First-principles data

With r2SCANh, we obtain for pyrophanite (MnTiO₃) a calculated band gap of 3.09 eV.

With r2SCAN+D3, we obtain for Fe2 Ge3 (No. 116) a calculated band gap of 0.51 eV.